First-principles data

r²SCAN+rVV10 predicts that C22H14N2 (P-1) has a single-crystal elastic constant C44 of 1.6 GPa, a single-crystal elastic constant C55 of 23.8 GPa, a single-crystal elastic constant C66 of 3.9 GPa, a single-crystal elastic constant C14 of 2.6 GPa, a single-crystal elastic constant C15 of 14.2 GPa and a single-crystal elastic constant C16 of 1.9 GPa.
r²SCAN+rVV10 predicts that CdCl2 (R-3m, rhombohedral) has a single-crystal elastic constant C11 of 60.0 GPa, a single-crystal elastic constant C12 of 23.2 GPa, a single-crystal elastic constant C13 of 12.3 GPa, a single-crystal elastic constant C33 of 24.4 GPa, a single-crystal elastic constant C44 of 7.3 GPa and a single-crystal elastic constant C14 of -1.8 GPa.
DFT (r2SCAN) predicts that CoPS (P213) has a single-crystal elastic constant C11 of 396 GPa, a single-crystal elastic constant C12 of 40.3 GPa and a single-crystal elastic constant C44 of 118 GPa.
DFT (r2SCAN) gives Ca3WN3 (Cmcm, orthorhombic) a single-crystal elastic constant C11 of 186 GPa, a single-crystal elastic constant C12 of 77.2 GPa, a single-crystal elastic constant C13 of 50.3 GPa, a single-crystal elastic constant C22 of 130 GPa, a single-crystal elastic constant C23 of 35.4 GPa and a single-crystal elastic constant C33 of 157 GPa.
DFT (r2SCAN) gives Mg3CuGa12 (P4/mmm, tetragonal) a single-crystal elastic constant C11 of 85.1 GPa, a single-crystal elastic constant C12 of 50.5 GPa, a single-crystal elastic constant C13 of 49.1 GPa, a single-crystal elastic constant C33 of 86.5 GPa, a single-crystal elastic constant C44 of 1.6 GPa and a single-crystal elastic constant C66 of 7.5 GPa.
DFT (r2SCAN) gives Y2Pd5Si2 (P4/mmm, tetragonal) a single-crystal elastic constant C11 of 190 GPa, a single-crystal elastic constant C12 of 109 GPa, a single-crystal elastic constant C13 of 114 GPa, a single-crystal elastic constant C33 of 210 GPa, a single-crystal elastic constant C44 of 75.7 GPa and a single-crystal elastic constant C66 of 63.7 GPa.
DFT (r2SCAN) gives Na4Cu(P3O9)2·4H2O (P-1, triclinic) a single-crystal elastic constant C45 of -3.5 GPa, a single-crystal elastic constant C46 of -0.3 GPa and a single-crystal elastic constant C56 of -2.6 GPa.
r²SCAN+rVV10 predicts that Si2As2O7 (P-1, triclinic) has a single-crystal elastic constant C45 of -1.6 GPa, a single-crystal elastic constant C46 of -0.2 GPa and a single-crystal elastic constant C56 of 0.5 GPa.